Calculated properties

Q: What does DFT (r2SCAN) give for the Σ3 (11-1)/(-1-15) [1-10] asymmetric tilt GB in bcc W?
A: The radius of the largest interstitial hole, to the nearest nucleus is 2.14 Å.

Task: estimate the DFT (r2SCAN) result for the asymmetric 21.8° grain boundary (1 -5 3)/(1 -17 5) (Σ21) in fcc Rh.
Answer: radius of the largest interstitial hole, to the nearest nucleus 2.18 Å